Simulation summary

* Tl3Fe2S4 [Pnma]: DFT (r2SCAN) formation energy -0.56 eV per atom
* SrCuBi2 [P4/nmm]: r²SCAN+rVV10 formation energy -0.46 eV per atom
* B2 TmAu: DFT (r2SCAN) formation energy -0.98 eV per atom
* Cu1 F8 Sr2 [C2/m, no. 12]: DFT (r2SCAN) formation energy -2.85 eV per atom